perovskite KNiF3 (space group Pm-3m) / r²SCAN+U / net magnetic moment μ 0.00 μB per atom
KTlAgBr6 (space group C2) / r²SCAN+rVV10 / net magnetic moment μ 0.00 μB per atom
Cs2Np2PO4F7 (space group P21/c) / DFT (r2SCAN) / net magnetic moment μ 0.38 μB per atom
In2La6Ge (space group P-62m) / DFT (r2SCAN) / net magnetic moment μ 0.46 μB per atom
Ti6VBi (space group Amm2) / DFT (r2SCAN) / net magnetic moment μ 0.00 μB per atom
AuFeSb6 (space group C2/m) / r²SCAN+rVV10 / net magnetic moment μ 0.08 μB per atom
Zr9C4O2 (space group P-3c1) / DFT (r2SCAN) / net magnetic moment μ 0.06 μB per atom
SnNiCoZr (space group F-43m) / DFT (r2SCAN) / net magnetic moment μ 0.00 μB per atom
NaGe2VO6 (space group C2/c) / r²SCAN+U / net magnetic moment μ 0.00 μB per atom
TiCr6Mn2 (space group C2/m) / DFT (r2SCAN) / net magnetic moment μ 0.00 μB per atom
CaEu2B2O6 (space group C2/m) / DFT (r2SCAN) / net magnetic moment μ 1.27 μB per atom
Nb2Co3Zn (space group P63/mmc) / DFT (r2SCAN) / net magnetic moment μ 1.08 μB per atom
PuCuRbS3 (space group Cmcm) / r²SCAN+rVV10 / net magnetic moment μ 0.67 μB per atom
AmAgCs2Cl6 (space group Fm-3m) / r²SCAN+rVV10 / net magnetic moment μ 0.00 μB per atom
IrRu2La6 (space group C2/m) / DFT (r2SCAN) / net magnetic moment μ 0.05 μB per atom
RhInSbO6 (space group P-31c) / DFT (r2SCAN) / net magnetic moment μ 0.11 μB per atom
Na2Ca3PuO6 (space group C2/m) / r²SCAN+U / net magnetic moment μ 0.00 μB per atom
Ga3U (space group Pm-3m) / DFT (r2SCAN) / net magnetic moment μ 0.00 μB per atom
Mg2ScCr3Se8 (space group R-3m) / DFT (r2SCAN) / net magnetic moment μ 0.00 μB per atom
HgPdF5 (space group C2/c) / DFT (r2SCAN) / net magnetic moment μ 0.00 μB per atom
AgSeO3 (space group P21/m) / r²SCAN+rVV10 / net magnetic moment μ 0.09 μB per atom
ZnIrCoTi (space group F-43m) / DFT (r2SCAN) / net magnetic moment μ 0.00 μB per atom
NpIn3Sc2Se6 (space group C2/m) / r²SCAN+rVV10 / net magnetic moment μ 0.00 μB per atom
CdCeAsO (space group P4/nmm) / DFT (r2SCAN) / net magnetic moment μ 0.00 μB per atom